| compound | system | theory | remark | result |
|---|---|---|---|---|
| hydrogen interstitial near the heterointerface of an amorphous HfO2 film on amorphous SiO2 | 0.8 Å into the amorphous SiO2 from interface 1, bonded to 1 O at charge +1, bonded to 1 Hf at charge -1 | r²SCAN | one site in one model; a metastable level in HSE06; includes a wider rearrangement of the stack; the H stays a proton, with its electrons on the stack's own atoms; not converged with the cell's size; the same calculation in HSE06 missed its lab check | Fermi level above the amorphous HfO2 VBM at which charge states 0 and -1 have equal formation energy 1.58 eV |
| near-interfacial V_O in an amorphous HfO2/Al2O3 bilayer, both layers amorphous | 5.2 Å into the amorphous HfO2 from interface 2, at a site bonded to 4 Hf | HISS | one site in one model; a metastable level in HSE06; a lower structure may be missing; the same calculation in HSE06 missed its lab check | Fermi level above the amorphous HfO2 VBM at which charge states +2 and +1 have equal formation energy 4.56 eV |